DFT results

## AgTlGeH6 (space group No. 149)
PBEsol results
ΔEf: 0.38 eV per atom

## LaYSbSe (space group No. 10)
HSE06 results
ΔEf: -1.75 eV per atom

## K2CaCd2Te4 (space group No. 12)
LDA results
ΔEf: -0.97 eV per atom

## Al4PAsSb2 (space group No. 38)
r2SCAN+D4 results
ΔEf: -0.40 eV per atom

## TiWSi2C4 (space group No. 156)
PBEsol results
ΔEf: 0.05 eV per atom

## MgCdZnTeO6 (space group No. 146)
HSE06 results
remark: doubtful: it includes the strain energy of another functional's geometry
ΔEf: -1.54 eV per atom

## HfRu4Pt (space group No. 216)
SevenNet-l3i5 (machine-learned potential) results
ΔEf: -0.19 eV per atom

## Pt4Cu (space group No. 139)
BEEF-vdW results
ΔEf: -0.05 eV per atom

## Ge4Si (space group No. 139)
LDA results
ΔEf: 0.36 eV per atom

## Ga2SeS (space group No. 10)
r²SCAN results
ΔEf: -0.65 eV per atom

## MgZn4S5 (space group No. 160)
LDA results
remark: doubtful: it includes the strain energy of another functional's geometry
ΔEf: -0.95 eV per atom

## Mg2HgZnTe4 (space group No. 115)
WC results
ΔEf: -0.52 eV per atom

## W3Mo (space group No. 223)
MACE-MPA-0 (machine-learned potential) results
ΔEf: 0.16 eV per atom

## KAlO2 (space group No. 33)
TM results
ΔEf: -2.63 eV per atom
measured: KAlO2 (Pbca): formation enthalpy -1141 kJ/mol (298 K)

## Cd2Hg3STe4 (space group No. 8)
r²SCAN results
ΔEf: -0.35 eV per atom

## La6TeS12 (space group No. 148)
r²SCAN results
ΔEf: -1.93 eV per atom

## Sn3GeSe4 (space group No. 8)
rVV10 results
ΔEf: -0.29 eV per atom

## MgTiAuZn (space group F-43m)
PBEsol+SOC results
ΔEf: -0.35 eV per atom

## HfTi5N6 (space group No. 187)
LDA results
remark: doubtful: it includes the strain energy of another functional's geometry
ΔEf: -2.28 eV per atom

## Pd7Sb (space group Fm-3m)
HSE06 results
ΔEf: -0.36 eV per atom

## In2STe2 (space group No. 44)
PBEsol results
ΔEf: -0.34 eV per atom

## AlGeTe3 (space group No. 162)
r2SCAN+rVV10+SOC results
ΔEf: -0.29 eV per atom

## Mo3SSe3Te2 (space group No. 156)
LDA results
ΔEf: -0.42 eV per atom

## Nb4MoAl (space group No. 123)
r²SCAN results
ΔEf: -0.14 eV per atom